Simulation summary

1. AlNb4GeC2 (P-6m2): HSEsol computed band gap 0.00 eV
2. ordered Cs2Sr0.5Ca0.5MgBi2 (P1): HSE06 hybrid DFT computed band gap 1.14 eV
3. C8H6CrS4 (P-1): r2SCAN+rVV10 computed band gap 2.08 eV
4. MgZrO3 (P4mm), on the lattice of MgTiO3: HSE06 hybrid DFT computed band gap 3.36 eV
5. In4BN4As (R3m), at 1 GPa: MVS computed band gap 0.00 eV
6. CuScBaSe3 (Cmcm), +3% strain along the [100] axis, no transverse cell relaxation: GLLB-SC computed band gap 2.03 eV
7. Ta4SrO11 (P6322), at a pressure of 12 GPa: HSE06 hybrid DFT computed band gap 5.33 eV
8. ordered W0.5Mo0.5Pd2 (P4/mmm): AM05 computed band gap 0.00 eV